Simulation summary

According to r²SCAN+rVV10, a surface In atom (bonded to 4 O, and to C of the adsorbate; 1.3 Å below the adsorbate-free surface's top heavy atom) beside intact adsorbed MgCp2 on amorphous InGaZnO4 with 6.9 OH groups/nm² (coverage 0.86 per nm²) (remark: one small patch, and a learned potential made the glass; the surface is metastable, as it has a lower form; partly dissociated, with a bond stretched by over 18%; a bond of the surface opens) has a shortest In-O bond distance of 2.05 angstrom, a largest bonded In–O distance of 2.22 angstrom and a substrate–adsorbate bond distance d(In–C) of 2.31 angstrom.
At the PBEsol (partly with r²SCAN force constants) + T-matrix and Boltzmann transport level, Nb replacing Si (Nb_Si) in 3C-SiC (charge +1, no free-carrier scattering) (remark: the same calculation in r2SCAN missed its lab check on dopants that give free carriers; the defect's scattering is probably a little low; may not be converged in the phonon mesh; rough, as it's largely extrapolated to long waves; from a small supercell, whose images affect the defect strongly) shows a lattice part of the thermal conductivity at 300 K with 1 × 10²¹ defects per cm³ of 69.2 W/mK.
According to r²SCAN ΔSCF on r²SCAN+rVV10 geometries, an I atom (in ISi; bonded to Si) of reacted SiI4 (split into ISi (on O and Ru) and 3 × I (on Ru)) on Ru(0001) slab with an ordered (2×2) overlayer of O adatoms in threefold hcp positions (¼ monolayer) (coverage 0.99 per nm²) (remark: its lab check passed, but had no case like this; other products may be lower) has an I 3d5/2 binding energy (referenced to the Fermi level, calibrated to one measured line) of 619.45 eV.
According to HSE06 + Boltzmann transport with a constant relaxation time, CaCu5 [P6/mmm] (r2SCAN structure) (remark: the same calculation in r2SCAN missed its lab check on Hall coefficients for a constant mean free path) has a normal Hall coefficient at 295 K (low field along a, negative for n-type conduction) of -0.585 ×10⁻¹⁰ m³/C, a low-field ordinary Hall coefficient RH at 295 K for B ∥ c of -2.51 ×10⁻¹⁰ m³/C and an orientation-averaged normal Hall coefficient at 295 K (low field, negative for n-type conduction) of -1.23 ×10⁻¹⁰ m³/C.
According to rev-vdW-DF2//r²SCAN+rVV10, the reaction O-MoCl4* + H2O → O-MoCl3(OH)* + HCl (co-reactant's ligand exchange; following O-H* + MoCl5 → O-MoCl4* + HCl; the grafted Mo is bonded to one O of the surface) on hydroxylated (0001) surface of α-Al2O3 with a bridging OH density of 15.3 nm⁻² (1.37 nm² cell) (remark: not checked against measurements) has an adsorption energy before reaction (negative if bound) of -0.69 eV, a reaction energy with both reactants and products at infinite separation of 0.26 eV, an energy of the adsorbed products relative to the separated reactants, before desorption of -0.27 eV and an energy cost of desorbing the gaseous product from the surface of 0.53 eV.
According to transition-state theory on RPBE//r²SCAN+rVV10, the reaction SiH2(g) + Cl* → SiH2Cl* (insertion in a surface bond) at a surface Ge atom next to Si on Cl-covered Si(001)-2×1 (2.36 nm² cell) (remark: not checked against measurements; a higher saddle may lie on the way; a lower path may exist) has a log10 of the surface reaction rate constant in s⁻¹, starting from the adsorbed state, at 400 °C of 5.6, a log10 of the surface reaction rate constant in s⁻¹, starting from the adsorbed state, at 600 °C of 7.3, a log10 of the surface reaction rate constant in s⁻¹, starting from the adsorbed state, at 800 °C of 8.4 and a log10 of the surface reaction rate constant in s⁻¹, starting from the adsorbed state, at 1000 °C of 9.1.
According to LDA on PBEsol geometries, randomly placed Ru vacancies in RuSi [Pm-3m] (11.8 per 100 lattice sites, or 24% of the Ru sites) has an electronic density of states at the Fermi energy, N(EF) of 0.28 states/(eV atom).
At the DFT (PBEsol) level, polar Pca2₁ HfO2 containing Nd on 6.25% of cation sites together with compensating O-site vacancies on 1.56% of O sites (stress-free, one quasi-random Hf30Nd2O63 cell, single domain, axis 1 the long one and 3 along the polarization as counted from fluorite) (remark: not checked against measurements) shows an elastic modulus C11 of 359 GPa, an elastic modulus C22 of 369 GPa, an elastic modulus C33 of 365 GPa, an elastic modulus C23 of 124 GPa, an elastic modulus C13 of 113 GPa and an elastic modulus C12 of 143 GPa.